DFT results

| Crystal | Space group | Case | Method | Remark | Vacuum work function [eV] |
|---|---|---|---|---|---|
| CoNbGe2 | P4/nmm | (100) facet, 3.7 Å film | HSE06 | - | 4.34 |
| FeAuSb4 | P2/m | (110) surface, 6.3 Å film | MS-PBEl | - | 4.34 |
| V2MoMn | - | thin (110)-oriented layer, about 8 Å thick, with Co for the outermost Mn | HSEsol | - | 4.74 |
| Ti4RhAg | - | thin (110)-oriented layer, about 8 Å thick, with Ir for the outermost Rh | HSE06 | doubtful | 3.96 |
| AuCu2SiS4 | I-42m | (100) facet, 8.0 Å film | PBEsol | - | 6.06 |
| Mg5In2Sn2 | C2/m | (001) facet, 6.2 Å film | r²SCAN | - | 3.91 |
| Mg2NbIr | F-43m | (110) facet, 4.5 Å film | r²SCAN+rVV10 | - | 3.80 |
| Nb4Au | C2/m | (001) facet, 10.8 Å film | r²SCAN+rVV10 | - | 3.76 |
| Sr2Ag | - | (101) film, about 10 Å thick | HSE06 | - | 2.58 |
| SrCuZnGe2 | P4/nmm | (100) facet, 6.4 Å film | r²SCAN | - | 3.90 |
| TiCoNiZn | F-43m | (110) surface, 8.1 Å film | r²SCAN | - | 4.47 |
| HfPtPd2 | I4/mmm | (100) facet, 5.9 Å film | r²SCAN | - | 4.33 |
| PdAg4Zn5 | P4/mmm | (101) facet, 9.1 Å film | PBEsol | - | 4.14 |
| ScZnIn2 | Cmcm | (001) facet, 7.4 Å film | r²SCAN+rVV10 | - | 4.02 |
| Ca7Pd2Au2 | Imm2 | (010) facet, 7.6 Å film | r²SCAN | - | 3.01 |
| SrLaAgIn | - | thin (110)-oriented layer, about 8 Å thick | HSE06 | - | 3.16 |